{"compound": "potassium bismuth titanium oxide KBiTi₂O₆", "space_group": "R3, rhombohedral", "method": "DFT (PBEsol)", "calculated band gap E_g [eV]": 2.58, "lab value": "K0.5Bi0.5TiO3 (alloy, P4mm): optical gap 3.01 eV (ceramic, direct, (αhν)^2 plot, UV-visible Tauc plot)"}